First-principles data

Ba4Rh2In3 (C2/m) | DFT (r2SCAN) | nearest neighbours (Rh–In): 2.75 Å | nearest neighbours (Ba–Rh): 3.03 Å
SnSbF5 (No. 9) | DFT (r2SCAN) | nearest neighbours (Sb–F): 1.91 Å | nearest neighbours (Sn–F): 2.12 Å
Ag2NiCrF7 weberite | r2SCAN+U | nearest neighbours (Cr–F): 1.90 Å | nearest neighbours (Ni–F): 1.98 Å | nearest neighbours (Ag–F): 2.30 Å
Zr4CuAs (No. 124) | DFT (r2SCAN) | nearest neighbours (As–As): 2.73 Å | nearest neighbours (Cu–Cu): 2.73 Å | nearest neighbours (Zr–Cu): 2.81 Å
SrY4Ag5 (No. 123) | DFT (r2SCAN) | nearest neighbours (Y–Ag): 3.06 Å | nearest neighbours (Sr–Ag): 3.40 Å
Sr2PaS4 (No. 55) | r2SCAN+rVV10 | nearest neighbours (Pa–S): 2.69 Å | nearest neighbours (Sr–S): 2.97 Å
BaNi2Ga9 (No. 191) | DFT (r2SCAN) | nearest neighbours (Ni–Ga): 2.28 Å | nearest neighbours (Ba–Ga): 3.51 Å
xanthiosite (Ni3(AsO4)2) (P21/c) | r2SCAN+U | nearest neighbours (As–O): 1.68 Å | nearest neighbours (Ni–O): 1.99 Å
InVF3 (No. 12) | r2SCAN+U+rVV10 | nearest neighbours (V–F): 2.01 Å | nearest neighbours (In–F): 2.19 Å
Cs2SbH (No. 62) | r2SCAN+rVV10 | nearest neighbours (Sb–H): 1.74 Å | nearest neighbours (Cs–H): 3.24 Å
TiTa5 (No. 65) | DFT (r2SCAN) | nearest neighbours (Ta–Ta): 2.84 Å | nearest neighbours (Ti–Ta): 2.85 Å
CrFe2Pt (I4/mmm) | DFT (r2SCAN) | nearest neighbours (Cr–Pt): 2.63 Å | nearest neighbours (Fe–Fe): 2.63 Å
LaScAg2Sn2 (P3m1) | DFT (r2SCAN) | nearest neighbours (Ag–Sn): 2.72 Å | nearest neighbours (Sc–Ag): 2.98 Å | nearest neighbours (La–Sn): 3.27 Å
NaAtO2F2 (No. 63) | DFT (r2SCAN) | nearest neighbours (At–O): 1.92 Å | nearest neighbours (At–F): 2.12 Å | nearest neighbours (Na–O): 2.31 Å
IrAl2 (No. 62) | DFT (r2SCAN) | nearest neighbours (Ir–Al): 2.51 Å
Cs2PS5 (No. 2) | r2SCAN+rVV10 | nearest neighbours (P–S): 2.00 Å | nearest neighbours (S–S): 2.01 Å | nearest neighbours (Cs–S): 3.48 Å